Computed values

Compound; Case; Method; Remark; C 1s binding energy (referenced to the Fermi level, calibrated to one measured line) [eV]
pristine Cu(111); "C atom (in a molecule with no bond to the surface; bonded to 2 H, C and Si) of intact adsorbed Si(nPr)Cl3, at a coverage of 1.14/nm²"; r2SCAN ΔSCF on r2SCAN+rVV10 geometries; "its lab check passed, but had no case like this; at best metastable, as a reacted form is lower"; 284.58